Calculated properties

ZrNb₃V₈ (space group P3m1, trigonal), Hf dopant on a vanadium site (Hf(V)) (site 2 of 4), 1/24 substitution by r²SCAN => lattice constant a 5.112 Å, lattice constant c 8.271 Å, mean distance from the doped site to its 6 nearest neighbours 2.684 Å, change in volume per atom 1.360 %
Cd₅Hg₃Se₂Te₆ (space group Pmm2, orthorhombic), Sb dopant on a Te site (Sb(Te)) (site 2 of 4), 1/12 substitution by AM05 (remark: doubtful) => net spin moment of the cell 0.319 μB, largest spin moment on one atom 0.039 μB
Cd₂Zn₂S₃Se (space group Cm, monoclinic) by HSE06 => computed band gap 2.3 eV
La₃Pt₂CuIn₃ (space group P31m, trigonal), Sr dopant on a La site (Sr(La)), 1/9 substitution by PBEsol => lattice constant a 7.675 Å, lattice constant c 4.058 Å, mean distance from the doped site to its 11 nearest neighbours 3.287 Å, change in volume per atom 0.265 %
Y8SbAs3Te4 (space group R-3m), neutral Sb-on-Y antisite (next to 3 As and 3 Te), 32-atom cell by r²SCAN => mean outward shift of the defect site's first shell of neighbours 0.110 Å, largest shift of a host atom 0.223 Å
ZnCdSn2O6 (space group R3) by HSE06 => energy of formation -1.5 eV per atom
MgCdTe2 (space group C2/m), (010) surface, 10.5 Å film by PBEsol => work function 4.8 eV
Cs2ZrSe3 (space group Cmcm), neutral Zr vacancy, 24-atom cell, from the pure elements by HSE06 => defect formation energy 7.4 eV
TaCu2Al (space group P4mm), neutral Al vacancy, 32-atom cell by LDA => density of states within about 0.4 eV of the Fermi level 0.489 states/eV per atom
Ti₅AlPb₂ (space group I4/mcm, tetragonal), (101) facet, film thickness 4.6 Å by PBEsol => work function 4.0 eV
CsKZnSn (space group P21/m), neutral Sn vacancy, 32-atom cell by PBEsol (remark: doubtful) => net spin moment of the cell 0.246 μB, largest spin moment on one atom 0.011 μB
Sc₄Mo₄B₃C₃ (space group P1̄, triclinic) by LDA (remark: doubtful: it includes the strain energy of another functional's geometry) => energy of mixing from Sc2Mo2C3 and Sc2Mo2B3 in the C2/m structure 9.116 meV/atom
Ba₂VO₄ (space group I4/mmm, tetragonal), (001) facet, film thickness 6.6 Å by r²SCAN => mean distance to the nearest neighbour 2.154 Å, distance between the film's outermost nuclei 3.731 Å, shortest distance between two atoms 1.865 Å
Ga5PAs3Sb (space group Cm), S substituting for Sb, 1 in 5 by SG4 => computed widest gap near the Fermi level 0.373 eV, computed gap between filled and empty levels 0.000 eV
WIr₂In (space group P4/mmm, tetragonal), (110) facet, film thickness 16.1 Å by LDA (remark: doubtful: it includes the strain energy of another functional's geometry) => surface energy 2.7 J/m²
La3Mn2N5 (space group Immm), (010) surface, 7.5 Å film by PBEsol (remark: not the ground state) => mean distance to the nearest neighbour 2.031 Å, distance between the film's outermost nuclei 6.392 Å, shortest distance between two atoms 1.697 Å